First-principles data

| compound | space group | case | theory | remark | result |
|---|---|---|---|---|---|
| W2S3Se | R3m | F substituting for S (site 1 of 3), 1 in 12 | PBE+D3(BJ) | doubtful | net spin moment of the cell 0.129 μB; largest spin moment on one atom 0.029 μB |
| ZrTi3O8 | Cm, monoclinic | neutral Va_{Zr} defect, 48-atom simulation cell | GGA-PBE | doubtful | net spin moment of the cell 2 μB |
| aluminum antimonide | P3m1, trigonal | neutral Va_{Sb} defect, (0001)-oriented, in-plane biaxial strain of +1%, supercell size 36 atoms | GGA-PBE | doubtful | net spin moment of the cell 0.248 μB; largest spin moment on one atom 0.012 μB |
| Ta2NbVO10 | Pm, monoclinic | N_{O} defect (site 9 of 10), 5% N doping | LAK | - | net spin moment of the cell 1 μB; largest spin moment on one atom 0.610 μB |
| NaLiNb2O6 | R3, rhombohedral | N_{O} defect (4-fold site), 1-in-24 replacement | r²SCAN+D3(BJ) | - | net spin moment of the cell 1 μB; largest spin moment on one atom 0.615 μB |
| ScGa4Al3N8 | Pm, monoclinic | neutral Va_{Ga} defect (site 1 of 4), 32-atom simulation cell | r²SCAN | doubtful: the cell, or its vacuum, may be too small for this result | net spin moment of the cell 0.999 μB; largest spin moment on one atom 0.573 μB |
| YIn2AlO6 | R3, rhombohedral | Ce_{Y} defect, 14.3% Ce doping | GGA-PBEsol | doubtful: the moment doesn't fit the electron count, so bands are partly filled on this k-mesh | net spin moment of the cell 0.750 μB; largest spin moment on one atom 0.683 μB |
| GeSiO4 | Cmmm, orthorhombic | Cl_{O} defect (next to 1 Ge and 2 Si), 1-in-16 replacement | PBE+D3(BJ) | doubtful | net spin moment of the cell 0.000 μB; largest spin moment on one atom 0.000 μB |
| MgZn3O4 | P3m1 | N substituting for O (site 4 of 4), 1 in 16 | r²SCAN | - | net spin moment of the cell 1 μB; largest spin moment on one atom 0.422 μB |
| Mg2CdZn2O5 | Cm, monoclinic | neutral Va_{Zn} defect (site 1 of 2), 30-atom simulation cell | GGA-PBEsol | - | net spin moment of the cell 2 μB; largest spin moment on one atom 0.279 μB |
| M-type yttrium tantalate | - | Ti_{Y} defect, 12.5% Ti doping | GGA-PBE | - | net spin moment of the cell 0.999 μB; largest spin moment on one atom 0.870 μB |
| B20 ruthenium monosilicide | - | neutral Si_{Ru} defect, 32-atom simulation cell | r²SCAN | doubtful | net spin moment of the cell 0.009 μB |
| InGaAl2O6 | R3, rhombohedral | N_{O} defect (3-fold site), 8.33% N doping | GGA-PBE | - | net spin moment of the cell 1 μB; largest spin moment on one atom 0.508 μB |
| MgZnO2 | R-3m, rhombohedral | Au_{Zn} defect, biaxial ε_∥ = -1.5% in (0001) ({111} in cubic indices), 25% Au | r²SCAN | - | net spin moment of the cell 1 μB; largest spin moment on one atom 0.497 μB |
| MgCdZnTe3 | P3m1, trigonal | Sb_{Te} defect (next to 4 Cd), 1-in-18 replacement | r²SCAN+D3(BJ) | doubtful: the moment doesn't fit the electron count, so bands are partly filled on this k-mesh | net spin moment of the cell 0.556 μB; largest spin moment on one atom 0.104 μB |
| In3GaTe4 | P3m1, trigonal | Cd_{In} defect (site 2 of 3), 8.33% Cd doping | r²SCAN+D3(BJ) | doubtful: the moment doesn't fit the electron count, so bands are partly filled on this k-mesh | net spin moment of the cell 0.557 μB; largest spin moment on one atom 0.022 μB |